Computed values

Task: estimate the r2SCAN result for pyrochlore gadolinium titanate.
Answer: elongation of the equilibrium crystal shape 1, flatness of the Wulff construction 1, surface energy weighted by Wulff facet area fractions 1.244 J/m2, formation energy at a particle size of 5 nm -3.470 eV atom⁻¹ and equilibrium crystal shape (ECS) sphericity Ψ 0.93

Q: What does r2SCAN give for Al₂NiY in Cmcm?
A: The elongation of the equilibrium crystal shape is 1.02, the flatness of the Wulff construction is 1.127, the surface area fraction of the dominant form on the equilibrium crystal shape is 29 %, the surface energy weighted by Wulff facet area fractions is 1.61 J/m2, the formation energy at a particle size of 5 nm is -0.457 eV atom⁻¹ and the equilibrium crystal shape (ECS) sphericity Ψ is 0.95.